Calculated properties

Crystal & Space group & Theory & E$_{form}$ [eV per atom] & observed \\
\hline
CaPd$_4$Ag & F-43m & r²SCAN & -0.4 & - \\
MgAg6Ga5 & C2/m & r²SCAN & 0.0 & - \\
BaBi2US6 & R-3 & r²SCAN+rVV10 & -1.2 & - \\
TbNiGe & Pnma & r²SCAN & -0.8 & - \\
La$_4$Pt$_3$Au & Pmm2 & r²SCAN & -1.2 & - \\
Ta$_4$NbRu & Cmmm & r²SCAN & -0.2 & - \\
Ba3YAs3 & P21/c & r²SCAN+rVV10 & -1.4 & - \\
La$_2$WC$_2$ & P4$_2$/mnm & r²SCAN & -0.3 & - \\
Ca$_3$Pt$_2$Ga$_2$ & Pbcm & r²SCAN & -0.9 & - \\
Hf3Fe2Rh & P4/mmm & r²SCAN & -0.4 & - \\
Sc2PdCuAl4 & Amm2 & r²SCAN & -0.7 & - \\
PrCo4B & P6/mmm & r²SCAN & -0.1 & - \\
Pr$_3$Si$_2$S$_8$Br & C2/c & r²SCAN & -1.7 & - \\
TlNO3-II & P31 & r²SCAN & -0.6 & TlNO3 (Pnma): formation enthalpy -58.01 kcal/mol (298 K) \\
CsRb2AsCl6 & P21/c & r²SCAN+rVV10 & -1.7 & - \\
CuZnSn & F-43m & r²SCAN & 0.0 & - \\
YBi$_3$Mo$_2$O$_{12}$ & C2/c & r²SCAN & -2.1 & - \\
Y$_3$Ga$_4$Si$_2$ & C2/m & r²SCAN & -0.7 & - \\
YAgZn17 & R3m & r²SCAN & -0.1 & - \\
Sc$_8$CoZn$_3$ & P6$_3$mc & r²SCAN & -0.3 & - \\
CeZn$_5$ & P6/mmm & r²SCAN & -0.3 & - \\
Sc2AsP & P4/mmm & r²SCAN & -1.6 & - \\
LiSrRhH$_6$ & F-43m & r²SCAN & -0.6 & - \\
Tm$_2$Zn$_{17}$ & P6$_3$/mmc & r²SCAN & -0.3 & - \\
K$_4$CaU$_3$S$_{12}$ & Im-3m & r²SCAN+rVV10 & -1.5 & - \\
Cu$_2$GaAl$_2$ & Pmmn & r²SCAN & -0.2 & - \\
V3Ru2Rh & P4/mmm & r²SCAN & -0.3 & - \\
Pt$_2$ZnSi$_2$ & C2/m & r²SCAN & -0.5 & - \\
WMnP & Pnma & r²SCAN & -0.3 & - \\
C$_5$H$_{12}$N$_2$O$_3$ & P2/c & r²SCAN+rVV10 & -0.4 & - \\
Sc$_2$Cu$_5$Zn$_{12}$ & R-3m & r²SCAN & -0.2 & - \\
Rb$_2$PuHfTe$_4$ & P2/m & r²SCAN+rVV10 & -1.2 & - \\